At the DFT-LDA level, tetragonal CdZn3O4 (cadmium zinc oxide) in P-4m2 shows an elastic constant C33 of 173.6 GPa, an elastic constant C44 of 44.79 GPa, a Poisson's ratio (Hill) of 0.401, a polycrystalline longitudinal elastic wave velocity vl of 5.496 km/s, a transverse acoustic velocity vT in polycrystalline form of 2.234 km/s and a θD^el of 324.9 K.
At the GGA-PBEsol level, rhombohedral CaMgPtGaO6 in R3 shows an elastic constant C33 of 201.0 GPa, an elastic constant C44 of 70.29 GPa, a maximum zone-centre vibrational frequency of the computational cell of 698.0 cm^-1, a ΔE_mix vs. R3 Mg2PtGaO6 and R3 Ca2PtGaO6 of 39.07 meV atom⁻¹, a Poisson's ratio (Hill) of 0.333 and a polycrystalline longitudinal elastic wave velocity vl of 6.285 km/s.
At the GGA-PBEsol level, MoB3 in R-3m shows an elastic constant C33 of 437.4 GPa, an elastic constant C44 of 258.8 GPa, a Poisson's ratio (Hill) of 0.178, a polycrystalline longitudinal elastic wave velocity vl of 10.02 km/s, a transverse acoustic velocity vT in polycrystalline form of 6.267 km/s and a θD^el of 986.3 K.
At the GGA-PBEsol level, MgCdPd3Si in R3m shows an elastic constant C33 of 268.2 GPa, an elastic constant C44 of 49.44 GPa, a Poisson's ratio (Hill) of 0.316, a polycrystalline longitudinal elastic wave velocity vl of 5.108 km/s, a transverse acoustic velocity vT in polycrystalline form of 2.650 km/s and a θD^el of 351.3 K.
According to r²SCAN, tetragonal Ti-Co-Zn compound TiCo3Zn2 in P4/mmm has an elastic constant C33 of 279.4 GPa, an elastic constant C44 of 112.6 GPa, a Poisson's ratio (Hill) of 0.287, a polycrystalline longitudinal elastic wave velocity vl of 6.149 km/s, a transverse acoustic velocity vT in polycrystalline form of 3.363 km/s and a θD^el of 490.4 K.
At the HSE level, tetragonal Ti6Ga2C (titanium gallium carbide) in P4/mmm shows an elastic constant C33 of 216.2 GPa, an elastic constant C44 of 89.75 GPa, a Poisson's ratio (Hill) of 0.249, a polycrystalline longitudinal elastic wave velocity vl of 6.998 km/s, a transverse acoustic velocity vT in polycrystalline form of 4.043 km/s and a θD^el of 541.8 K.
According to r²SCAN, tetragonal Ti-Zn-Co compound Ti3ZnCo2 in P4/mmm has an elastic constant C33 of 199.4 GPa, an elastic constant C44 of 63.95 GPa, a Poisson's ratio (Hill) of 0.360, a polycrystalline longitudinal elastic wave velocity vl of 5.916 km/s, a transverse acoustic velocity vT in polycrystalline form of 2.769 km/s and a θD^el of 388.7 K.
According to GGA-PBEsol, tetragonal MgPt4PdSb (magnesium platinum palladium antimonide) in P4/mmm has an elastic constant C33 of 248.1 GPa, an elastic constant C44 of 82.56 GPa, a Poisson's ratio (Hill) of 0.331, a polycrystalline longitudinal elastic wave velocity vl of 4.370 km/s, a transverse acoustic velocity vT in polycrystalline form of 2.198 km/s and a θD^el of 287.4 K.
According to GGA-PBEsol, tetragonal NiCuTe (nickel copper telluride) in P4/nmm has an elastic constant C33 of 197.7 GPa, an elastic constant C44 of 40.47 GPa, a free-carrier plasma energy averaged over all directions of 4.584 eV, a ħω_p,ab of 4.686 eV, an unscreened plasma frequency along c of 4.372 eV and a product of resistivity and electron mean free path, averaged over directions of 12.15 10⁻¹⁶ Ω m².
According to GAM, tetragonal LiSrP (lithium strontium phosphide) in P4/nmm has an elastic constant C33 of 57.21 GPa, an elastic constant C44 of 31.04 GPa, a Poisson's ratio (Hill) of 0.213, a polycrystalline longitudinal elastic wave velocity vl of 5.043 km/s, a transverse acoustic velocity vT in polycrystalline form of 3.046 km/s and a θD^el of 357.1 K.
At the GGA-PBEsol level, tetragonal Ca-Cu-Ga compound Ca3Cu2Ga in P4/mmm shows an elastic constant C33 of 67.95 GPa, an elastic constant C44 of 29.64 GPa, a Poisson's ratio (Hill) of 0.259, a polycrystalline longitudinal elastic wave velocity vl of 4.347 km/s, a transverse acoustic velocity vT in polycrystalline form of 2.480 km/s and a θD^el of 292.8 K.
At the GGA-PBEsol level, hexagonal KGaGe (potassium gallium germanide) in P6_3/mmc shows an elastic constant C33 of 41.59 GPa, an elastic constant C44 of 12.53 GPa, a Poisson's ratio (Hill) of 0.204, a polycrystalline longitudinal elastic wave velocity vl of 4.199 km/s, a transverse acoustic velocity vT in polycrystalline form of 2.560 km/s and a θD^el of 279.1 K.
According to GGA-PBEsol, tetragonal Hf3CB2 in I4/mmm has an elastic constant C33 of 456.7 GPa, an elastic constant C44 of 90.42 GPa, a free-carrier plasma energy averaged over all directions of 6.185 eV, a ħω_p,ab of 6.273 eV, an unscreened plasma frequency along c of 6.005 eV and a product of resistivity and electron mean free path, averaged over directions of 8.952 10⁻¹⁶ Ω m².
According to GGA-PBEsol, rhombohedral LuRhF6 (lutetium rhodium fluoride) in R-3 has an elastic constant C33 of 56.22 GPa, an elastic constant C44 of 36.93 GPa, a Poisson's ratio (Hill) of -0.027, a polycrystalline longitudinal elastic wave velocity vl of 2.756 km/s, a transverse acoustic velocity vT in polycrystalline form of 1.974 km/s and a θD^el of 258.2 K.
According to GGA-PBEsol, tetragonal Sr-Ag-Zn compound Sr2AgZn in P4/mmm has an elastic constant C33 of 47.89 GPa, an elastic constant C44 of 19.91 GPa, a free-carrier plasma energy averaged over all directions of 4.981 eV, a ħω_p,ab of 4.955 eV, an unscreened plasma frequency along c of 5.033 eV and a product of resistivity and electron mean free path, averaged over directions of 12.13 10⁻¹⁶ Ω m².
According to GGA-PBEsol, tetragonal CsLi2TaS4 (cesium lithium tantalum sulfide) in I-42m has an elastic constant C33 of 38.69 GPa, an elastic constant C44 of 6.30 GPa, a maximum zone-centre vibrational frequency of the computational cell of 428.4 cm^-1, a Poisson's ratio (Hill) of 0.338, a polycrystalline longitudinal elastic wave velocity vl of 3.241 km/s and a transverse acoustic velocity vT in polycrystalline form of 1.604 km/s.